Q: What does rVV10 give for YInI6 (C2)?
A: The lowest optical-branch frequency at the BZ center (negative for an imaginary mode) is 35.64 cm⁻¹.

Task: estimate the PBEsol result for ScPd₄Ga₂Al (R-3m).
Answer: lowest optical-branch frequency at the BZ center (negative for an imaginary mode) 61.44 cm⁻¹

Task: estimate the PET-OMat-S (machine-learned potential) result for ScIn₃GaN₅ (R3m).
Answer: lowest optical-branch frequency at the BZ center (negative for an imaginary mode) 52.05 cm⁻¹

Q: What does EAM (force field) give for Ti3Mo2Pt (P4/mmm)?
A: The lowest optical-branch frequency at the BZ center (negative for an imaginary mode) is 93.27 cm⁻¹.

Task: estimate the PET-OMat-S (machine-learned potential) result for LaAuN (P4/nmm).
Answer: lowest optical-branch frequency at the BZ center (negative for an imaginary mode) 54.25 cm⁻¹

Task: estimate the SevenNet-0 (machine-learned potential) result for Hf₂IrPd (C2/m).
Answer: lowest optical-branch frequency at the BZ center (negative for an imaginary mode) 61.00 cm⁻¹

Q: What does MACE-MPA-0 (machine-learned potential) give for Zr3RhNi2Ga3 (P-62m)?
A: The lowest optical-branch frequency at the BZ center (negative for an imaginary mode) is 115.2 cm⁻¹.

Task: estimate the r2SCAN result for NiAgCu2 (R-3m).
Answer: lowest optical-branch frequency at the BZ center (negative for an imaginary mode) 62.59 cm⁻¹

Task: estimate the PBEsol result for Au₂Ga₂Sn (P6₃/mmc).
Answer: lowest optical-branch frequency at the BZ center (negative for an imaginary mode) 28.91 cm⁻¹

Q: What does SevenNet-0 (machine-learned potential) give for Ti₂SnO₆ (P-31m)?
A: The lowest optical-branch frequency at the BZ center (negative for an imaginary mode) is 69.25 cm⁻¹.

Q: What does PBEsol give for AuAlS₂ (P2/c)?
A: The lowest optical-branch frequency at the BZ center (negative for an imaginary mode) is 47.08 cm⁻¹.

Q: What does SevenNet-l3i5 (machine-learned potential) give for IrCo4Ag3 (P3m1)?
A: The lowest optical-branch frequency at the BZ center (negative for an imaginary mode) is 26.17 cm⁻¹.

Q: What does PBEsol give for BiGaO₃ (P2₁/c)?
A: The lowest optical-branch frequency at the BZ center (negative for an imaginary mode) is 39.91 cm⁻¹.

Q: What does PBEsol give for MgAgSn (I4/mmm)?
A: The lowest optical-branch frequency at the BZ center (negative for an imaginary mode) is 40.26 cm⁻¹.

Task: estimate the PET-MAD-S 1.6 (machine-learned potential) result for Ca4Ag2InGa (R-3m).
Answer: lowest optical-branch frequency at the BZ center (negative for an imaginary mode) 54.44 cm⁻¹

Task: estimate the rVV10 result for ZrSnS₂Te₂ (Pm).
Answer: lowest optical-branch frequency at the BZ center (negative for an imaginary mode) 58.89 cm⁻¹

Task: estimate the PBEsol result for SrMg₂PtGa (I4mm).
Answer: lowest optical-branch frequency at the BZ center (negative for an imaginary mode) 80.27 cm⁻¹

Q: What does EAM (force field) give for NiAu₅Cu₆ (Cmmm)?
A: The lowest optical-branch frequency at the BZ center (negative for an imaginary mode) is 68.59 cm⁻¹.

Task: estimate the PBEsol result for Sc₂ZnAl (P4/mmm).
Answer: lowest optical-branch frequency at the BZ center (negative for an imaginary mode) 154.3 cm⁻¹

Q: What does rVV10 give for Y2OBr2 (C2/m)?
A: The lowest optical-branch frequency at the BZ center (negative for an imaginary mode) is 63.03 cm⁻¹.

Task: estimate the MACE-MPA-0 (machine-learned potential) result for RbY₂TlS₄ (P-6m2).
Answer: lowest optical-branch frequency at the BZ center (negative for an imaginary mode) 39.17 cm⁻¹

Task: estimate the PBEsol result for Sc3O (R-3c).
Answer: lowest optical-branch frequency at the BZ center (negative for an imaginary mode) 129.1 cm⁻¹

Q: What does PET-MAD-S 1.6 (machine-learned potential) give for AgBiF₄ (P4/mmm)?
A: The lowest optical-branch frequency at the BZ center (negative for an imaginary mode) is 68.79 cm⁻¹.

Task: estimate the PBEsol result for BaSrPtO₃ (C2/m).
Answer: lowest optical-branch frequency at the BZ center (negative for an imaginary mode) 74.74 cm⁻¹

Task: estimate the PBEsol result for Ni₅Ge (Cmme).
Answer: lowest optical-branch frequency at the BZ center (negative for an imaginary mode) 85.90 cm⁻¹

Task: estimate the PBEsol result for TaVMoC₂ (R3m).
Answer: lowest optical-branch frequency at the BZ center (negative for an imaginary mode) 113.1 cm⁻¹

Task: estimate the PBEsol result for CaLaPdAu (F-43m).
Answer: lowest optical-branch frequency at the BZ center (negative for an imaginary mode) 46.54 cm⁻¹

Task: estimate the PET-MAD-S 1.6 (machine-learned potential) result for CaCdPH (P6₃mc).
Answer: lowest optical-branch frequency at the BZ center (negative for an imaginary mode) 68.77 cm⁻¹

Task: estimate the PET-MAD-S 1.6 (machine-learned potential) result for La₂HfZrPt₂ (Ibam).
Answer: lowest optical-branch frequency at the BZ center (negative for an imaginary mode) 46.82 cm⁻¹

Q: What does PET-OMAD-S (machine-learned potential) give for LaRhPdIn2 (P4/nmm)?
A: The lowest optical-branch frequency at the BZ center (negative for an imaginary mode) is -35.65 cm⁻¹.

Q: What does PBEsol give for AuNiSb (F-43m)?
A: The lowest optical-branch frequency at the BZ center (negative for an imaginary mode) is 117.0 cm⁻¹.

Q: What does PBEsol give for MgSc4Zr (P4/mmm)?
A: The lowest optical-branch frequency at the BZ center (negative for an imaginary mode) is 83.25 cm⁻¹.